Calculated properties

Formula  Case  Functional  Result
BN  B knock-on, hexagonal BN structure, bonded to 3 N, 192-atom cell at 0 K, at r2SCAN+rVV10's lattice, kicked about 3° off [0001], 88° from pointing at a bonded neighbour, on a line that passes 0.2 Å from the N atom 3.2 Å ahead, one trajectory after a recoil of 39.1 eV  r2SCAN molecular dynamics  PKA displacement magnitude Δr(t = 256.57 fs) 0.47 Å; PKA displacement magnitude Δr(t = 385.86 fs) 0.18 Å
HfO₂  O knock-on, monoclinic baddeleyite structure, axes a < b < c, β = 99°, bonded to 4 Hf, 192-atom cell at 0 K, kicked about 3° off the line of one of its bonds, away from that neighbour, 43° from pointing at a bonded neighbour, 129° from the c axis, on a line that passes 0.9 Å from the O atom 3.7 Å ahead, one trajectory after a recoil of 35.7 eV  r2SCAN molecular dynamics  PKA displacement magnitude Δr(t = 312.52 fs) 4.95 Å; PKA displacement magnitude Δr(t = 469.54 fs) 4.46 Å; PKA displacement magnitude Δr(t = 702.04 fs) 4.52 Å; PKA displacement magnitude Δr(t = 1054.53 fs) 4.51 Å